Calculations on Sn2Si3Ge5 [Cm] (+1.2% biaxial strain in the (100) plane) with PET-OMAD-S (machine-learned potential) yield a strain energy E<sub>s</sub> of 2.667 meV/atom and a half-trace of the in-plane stress tensor (compression negative) of 1.471 GPa.
With rigid-ion Morse (force field), we obtain for GeSi<sub>3</sub>O<sub>8</sub> [C2/m, monoclinic] (ε_[001] = +2%, uniaxial) a strain energy E<sub>s</sub> of 3.667 meV/atom and a uniaxial stress σ (positive in tension) of 6.689 GPa.